Computed values

formula & symmetry & theory & result \\
\hline
LaScGeO$_5$ & C2/c & DFT (r2SCAN) & electron occupation of the 5d subshell per lanthanum atom 1.1; occupied La 5d band center relative to the valence band maximum -2.38 eV; electron occupation of the 4f subshell per lanthanum atom 0.2; occupied La 4f band center relative to the valence band maximum -1.31 eV; electron occupation of the 3d subshell per scandium atom 1.2; occupied Sc 3d band center relative to the valence band maximum -2.14 eV \\
CaMg$_5$Zn$_2$ & Immm & DFT (r2SCAN) & shear elastic modulus 24.9 GPa; Young's modulus (Y) 61.8 GPa; Poisson's coefficient ν 0.24; mass per unit volume 2.72 g/cm³; incompressibility K 38.3 GPa; A^U 2.7 \\
rubidium copper trichloride (RbCuCl$_3$) & Pbcn & r2SCAN+U+rVV10 & electron occupation of the 4p subshell per rubidium atom 6.0; occupied Rb 4p band center relative to the valence band maximum -8.89 eV; electron occupation of the 3d subshell per copper atom 9.3; occupied Cu 3d band center relative to the valence band maximum -3.34 eV; electron occupation of the 3p subshell per chlorine atom 5.6; occupied Cl 3p band center relative to the valence band maximum -1.80 eV \\
Pd8AsP2 & C2/m & DFT (r2SCAN) & free-carrier plasma frequency 3.88 eV; root-mean-square Fermi velocity 5.27 ×10⁵ m/s; product of resistivity and mean free path 18.3 ×10⁻¹⁶ Ω m²; minimum plasma energy ħω_p 3.08 eV; maximum plasma frequency 4.23 eV; figure of merit ρλ along the optimal transport axis 15.0 ×10⁻¹⁶ Ω m² \\